crystal  symmetry  method  average net Bader charge per Cu atom [e]  average net Bader charge per In atom [e]  average net Bader charge per W atom [e]  average net Bader charge per O atom [e]
CuInW2O8  C2/c  r²SCAN  1.00  2.07  3.06  -1.15